DFT results

Task: estimate the PET-OMAD-S+D3(BJ) (machine-learned potential) result for tetragonal ordered Mg0.25Zn0.75Te in No. 115.
Answer: lowest zone-centre optic mode frequency (negative when imaginary) 39.64 cm-1

Q: What does rigid-ion Morse (force field) give for orthorhombic ordered Si0.5Ge0.5O2 in No. 30?
A: The V/N is 9.1 Å³/atom.

Q: What does PBEsol give for cubic ordered Sc3Si0.5Ge0.5C in No. 225 (+0.8% biaxial strain in the (001) plane)?
A: The DOS near E_F (about ±0.2 eV) is 0.466 states/eV per atom, the E_strain is 1.967 meV/atom and the mean in-plane normal stress in the tension-positive convention is 2.267 GPa.

Q: What does CAM-B3LYP give for HgZn4SSe4 in R3m (-1% biaxial strain in the (10-10) plane)?
A: The V/N is 23.4 Å³/atom.

Q: What does r2SCAN give for Sc3In3GaN7 in R3m (+1% biaxial strain in the (0001) plane)?
A: The cell length a is 3.240 angstrom, the c lattice constant is 54.55 angstrom, the crystallographic density D_x is 6.501 g/cm3, the mean NN distance is 2.261 angstrom, the shortest Ga–neighbor distance in the first coordination shell is 2.200 angstrom and the longest Ga bond length in the first coordination shell is 2.203 angstrom.

Q: What does PET-OMat-S (machine-learned potential) give for trigonal PbSi3Ge4 in No. 156?
A: The lowest zone-centre optic mode frequency (negative when imaginary) is 32.84 cm-1.

Q: What does LDA give for Al3BSb4 in Amm2?
A: The calculated bandgap is 0.00 eV.

Task: estimate the TM result for TiRu2In in Fm-3m.
Answer: calculated bandgap 0.00 eV